## Mn5Sn(PO4)6 (P1)
r²SCAN+U results
spin splitting between the valence band edges: 0.55 eV
energy of the other spin channel's band edge above the conduction band minimum: 0.45 eV

## NaCa2PuO6 (P21/c)
r²SCAN+U results
spin splitting between the valence band edges: 0.09 eV
energy of the other spin channel's band edge above the conduction band minimum: 0.21 eV

## CrScLa2Se6 (P21/c)
DFT (r2SCAN) results
spin splitting between the valence band edges: 0.03 eV
energy of the other spin channel's band edge above the conduction band minimum: 0.77 eV

## PuScO4 (R-3m)
r²SCAN+U results
spin splitting between the valence band edges: 0.67 eV
energy of the other spin channel's band edge above the conduction band minimum: 1.09 eV